| Compound | Space group | Theory | net magnetic moment μ [μ_B/atom] |
|---|---|---|---|
| tetragonal Ag16CdZn7Si8Se32 | I-4, #82 | r²SCANh | 0.00 |
| VNi4Zn3 | I4/mmm | r²SCAN | 0.36 |
| alpha-germanium telluride | - | r²SCANh | 0.00 |
| triclinic K2U3Te4O18 | P-1, #2 | HSE06 | 0.00 |